First-principles data

[AM05] TiPtGe in P-6m2: DOS near EF (about ±0.2 eV) = 0.456 states/eV per atom
[CHGNet 0.3.0+D3(BJ) (machine-learned potential)] 3R-WS2 in R3m, +3.6% uniaxial strain along [11-20]: E(ε) − E(0) = 8.096 meV per atom, σ (uniaxial, tension positive) = 4.378 GPa